When YInN$_{2}$ [No. 123] (uniaxial [110] strain of +1%) is calculated with PET-MAD-S 1.6 (machine-learned potential), the volume is 13.8 Å³ per atom.

We ran DFT (PBEsol) on Zr$_{2}$CN [No. 123] and found that its near-Fermi-level density of states (DOS, window half-width ≈ 0.2 eV) is 0.251 states/eV per atom and its average Fermi velocity is 8.016 10⁵ m/s.

We ran PBE0 on Al$_{3}$AsSb$_{2}$ [No. 156] (+3% biaxial strain in (11$\bar{2}$0), no Poisson relaxation) and found that its calculated VBM–CBM gap is 1.31 eV.

We ran GW (G0W0 from PBE) on TiSnS$_{4}$ [No. 164] (-1.6% (0001) biaxial strain) and found that its calculated smallest direct gap is 1.557 eV.